Computed values

Within DFT-r2SCAN, Mg₃PtPd₈ [R3̄m, no. 166] is found to have a bulk modulus of 140 GPa.
V₃C₂ [Cmcm, no. 63] was studied in DFT-r2SCAN, where its bulk modulus equals 287 GPa.
Within PET-OMat-S (machine-learned potential), Fe₄Co₂PdNi₃ [Amm2, no. 38] is found to have a bulk modulus of 158 GPa.
Ti₄RuNiAl₆ [Imm2, no. 44] was studied in MACE-MPA-0 (machine-learned potential), where its bulk modulus equals 138 GPa.
Within PET-OMat-S (machine-learned potential), SrV₂Al₉ [P6/mmm, no. 191] is found to have a bulk modulus of 76 GPa.
Within DFT-r2SCAN, TaSi5C6 [P-4m2] is found to have a bulk modulus of 220 GPa.
CTi2 [P-3m1] was studied in DFT-r2SCAN, where its bulk modulus equals 144 GPa.
ZnH₁₂TeO₉ [R3, no. 146] was studied in MACE-MPA-0 (machine-learned potential), where its bulk modulus equals 30 GPa.